Simulation summary

When WBr5(g) + 5/2 CH3CH(CH3)OH(g) → W(s) + 5/2 CH3C(CH3)O(g) + 5 HBr(g) is calculated with rev-vdW-DF2 (remark: this method missed its lab check, putting depositions too far uphill), the electronic reaction energy is 2.75 eV, the reaction free energy with each gas at 1 bar (200 °C) is -0.72 eV, the reaction free energy with each gas at 1 bar (300 °C) is -1.30 eV and the reaction free energy with each gas at 1 bar (400 °C) is -1.89 eV.

When the reaction Ni(acac)2(g) + 6 NH3(g) → Ni(s) + 6 HCN(g) + 4 CO(g) + 13 H2(g) (acac: acetylacetonate) is calculated with RPBE//rev-vdW-DF2 (remark: this method missed its lab check, putting depositions too far uphill), the electronic reaction energy is 17.22 eV, the reaction free energy with each gas at 1 bar (200 °C) is 3.49 eV, the reaction free energy with each gas at 1 bar (300 °C) is 1.30 eV and the reaction free energy with each gas at 1 bar (400 °C) is -0.92 eV.